First-principles data

formula & case & functional & remark & NQCC C_Q for ¹⁷O [MHz] \\
\hline
a-InGaZnO4 at a low density of 5.53 g/cm³ & O atom (bonded to 1 In, 2 Ga and 1 Zn; 3.76 Å from the defect) at an O vacancy holding one H (charge +1; as H on metal; the missing O was bonded to 1 Ga and 3 Zn; nearest metals Ga at 1.9 Å, Zn at 2.1 Å, Zn at 2.7 Å, Zn at 3.3 Å and Zn at 3.4 Å) & HSE06 on r²SCAN geometries & such values missed their lab check; a learned potential made the glass & -2.91 \\